Simulation summary

[r2SCAN + spin-orbit coupling] dolomite CaMg(CO3)2 (space group R-3): spin-splitting energy ΔE (VB) = 0.00 meV, valence-band spin-splitting coefficient α = 0.00 eV Å, magnitude of the conduction-band spin splitting = 0.00 meV, linear spin-splitting coefficient of the conduction band = 0.00 eV Å